formula  theory  remark  reaction enthalpy at 298 K [kJ/mol]
the gas-phase ligand exchange SiH2Cl2 + Zn(C2H5)2 → SiHCl2CH2CH3 + ZnH(C2H5)  r²SCAN-D4//ωB97X-D3(BJ)  not checked against measurements  -43.3